DFT results

- N out-diffusion at the Al-terminated θ-CuAl2(001) surface, 1.4 N atoms/nm², from its most stable site 2.15 to 5 Å deep to that up to 2.15 Å deep: r2SCAN+rVV10 + harmonic transition-state theory on rescaled rev-vdW-DF2 geometries and vibrations (remark: not checked against measurements) rate constant at 200 °C expressed as log₁₀(k/s⁻¹) -0.7, rate constant at 300 °C expressed as log₁₀(k/s⁻¹) 1.8, rate constant at 400 °C expressed as log₁₀(k/s⁻¹) 3.5
- Si(100)-(2×1) surface with every surface dimer terminated by one F per atom, etch step (*Ge)SiF3 + *Ge-F → *Ge + *Ge + SiF4(g) (SiF4 leaving, with a neighbour's F; once the site has reacted with 2 F2; Ge in place of three of the site's Si neighbours), 1.18 nm² cell: r2SCAN+rVV10 (remark: this method missed its lab check on desorption) ΔE_rxn (to separated products) -0.09 eV, desorption energy of the volatile product 0.42 eV
- gas-phase reaction SbH2(nPr) → SbH3 + propene: ωB97M-V//PBE0-D3(BJ) (remark: not checked against measurements) enthalpy change of the reaction at 298 K 89.8 kJ/mol, ΔGr at 298 K and 1 bar 44 kJ/mol, ΔGr at 500 K and 1 bar 13 kJ/mol, ΔGr at 700 K and 1 bar -18 kJ/mol
- amorphous Ga-Zn-O with Ga:Zn = 1:2, O atom (bonded to 1 Ga and 2 Zn; to 2 Ga and 2 Zn without the defect; 2.99 Å from the defect) at interstitial H (charge -1; as H on metal; nearest metals Zn at 1.6 Å, Zn at 1.6 Å, Zn at 2.6 Å, Zn at 2.8 Å and Zn at 3.5 Å): HSE06 on r2SCAN geometries (remark: such values missed their lab check; a learned potential made the glass; usually not the lowest form at this charge; includes a lasting rearrangement of the glass; the sign means little, as η is near 1) C_Q(¹⁷O) 1.98 MHz